First-principles data

With r2SCAN+SOC, we obtain for Mg4ZnCu3 (P4/mmm) a mean density of states in a window of roughly ±0.2 eV centred on E_F of 0.256 states/eV per atom. Calculations on HfZr2SSe5 (Cm) with HSE06+D3 yield a mean atomic volume of 25.4 Å³/atom. With PET-OMat-S (machine-learned potential), we obtain for In4AlPAs4 (Imm2) a bulk modulus K of 54 GPa. With DFT-r2SCAN, we obtain for Zr2Tl (I4/mmm) a mean atomic volume of 23.0 Å³/atom. With DFT-r2SCAN, we obtain for SiGe (Amm2) (+1.5% shear strain between [100] and [001]) an energy relative to the unstrained structure of 1.130 meV/atom and a shearing stress (τ) of 1.130 GPa. Calculations on Zn2PCl2 (C2/m) with DFT-r2SCAN yield a conduction-band effective mass of 0.40 m_e. With PBEsol+SOC, we obtain for Fe4Ga4SiGe (C2/m) (remark: not the ground state; doubtful: it includes the strain energy of another functional's geometry) an E_mix (ref. Fe2Ga2Ge and Fe2Ga2Si, both P-3m1) of 18.29 meV/atom. Calculations on B2NP (Pmc2_1) with DFT-PBEsol yield a harmonic mean of the directional hole effective masses of 0.267 m_e, a VRH shear modulus G of 217.6 GPa, a modulus of elasticity (Hill average) of 499.1 GPa, a Poisson's ratio (Voigt–Reuss–Hill average) of 0.147 and an empirically predicted hardness H_V of 32.86 GPa.